Computed values

A full inhibitor layer of trichloro(propyl)silane (bound by Si(nPr)Cl3 → SiC3H7* + 3 Cl*) on bare Mo(110) (1.54 nm² cell, 2.0 molecules per nm²) was studied in r²SCAN+rVV10 (remark: this method missed its lab check on layers' densities and losses; the first product reacted further), where its mean reaction energy per molecule equals -5.55 eV and its reaction energy of putting back the most weakly held molecule equals -5.02 eV.